DFT results

With PBEsol, we obtain for Sc6P2As3Sb (C2/m) a bulk modulus of 91 GPa. With PBEsol, we obtain for Rb2LiRhBr6 (P-3m1) a bulk modulus of 12 GPa. Calculations on Fe4TaHf5 (P4/mmm) with PET-OMat-S (machine-learned potential) yield a bulk modulus of 162 GPa. With PBEsol, we obtain for Ni4ZrHf2Ge2Si2 (Imm2) a bulk modulus of 180 GPa. Calculations on Ti2FeLiO6 (R3) with HSE06 (remark: not the ground state) yield a bulk modulus of 167 GPa. With SevenNet-0 (machine-learned potential), we obtain for Ti4Sr5BaO14 (Cmmm) a bulk modulus of 132 GPa. Calculations on Al5Co4Mn (P4/mmm) with PBEsol yield a bulk modulus of 182 GPa. Calculations on Au5Lu3 (P-62m) with r²SCAN yield a bulk modulus of 110 GPa.